Compound & Space group & Case & Functional & Remark & Result \\
\hline
Mo2Re2S5Te3 & Pm & - & rVV10 & - & density of states within about 0.4 eV of the Fermi level 0.448 states/eV per atom \\
La-Y-Bi compound LaY$_5$Bi$_6$ & C2/m & (010) face, 20.0 Å thin film & SOGGA & doubtful: it includes the strain energy of another functional's geometry & surface energy 1.09 J/m² \\
Nb-W-Mo compound NbW$_2$Mo$_3$ & Cmmm & (010) face, 19.0 Å thin film & HISS & doubtful: it includes the strain energy of another functional's geometry & surface energy 4.82 J/m² \\
ordered Hf$_{0.25}$Ti$_{0.75}$Br$_{2.5}$I$_{0.5}$ & Cm & - & r2SCAN+D3(BJ) & doubtful & volume 30.9 Å³ per atom \\
TaO$_2$I & Cmcm & atomically thin sheet, 1L & DFT-LDA & - & ionization potential 5.71 eV \\
Y-Pd-Ga compound Y$_5$Pd$_4$Ga & P4/mmm & (110) face, 7.4 Å thin film & DFT (PBEsol) & - & work function 3.43 eV \\
ordered NbTe$_{1.5}$Se$_{1.5}$ & Pm & - & SevenNet-0 (machine-learned potential) & doubtful: it includes the strain energy of another functional's geometry & energy of mixing from NbTe3 and NbSe3 in the P21/m structure 11.05 meV/atom \\
Pb$_6$S$_5$Te & C2/m & - & r2SCAN meta-GGA & - & lattice constant a 7.423 Å; lattice constant b 12.93 Å; lattice constant c 7.440 Å \\
Sc$_8$Bi$_3$AsTe$_4$ & R$\bar{3}$m & neutral Bi monovacancy, pure-element reservoirs, 32-atom supercell & r2SCAN meta-GGA & - & defect formation energy 2.94 eV \\
Zr$_3$S$_5$Te & - & Sb-for-S substitution (site 1 of 2) in a sheet, 1-in-20 replacement & TASK & - & work function 5.93 eV \\
ordered Ba$_{0.5}$Ca$_{0.5}$PtGa & P$\bar{3}$m1 & neutral Ca monovacancy, pure-element reservoirs, 24-atom supercell & DFT (PBEsol) & - & defect formation energy 2.53 eV \\
Y-Sc compound Y$_3$Sc$_2$ & R$\bar{3}$m & (11$\bar{2}$0) face, 3.4 Å thin film & DFT (PBEsol) & - & surface energy 1.32 J/m² \\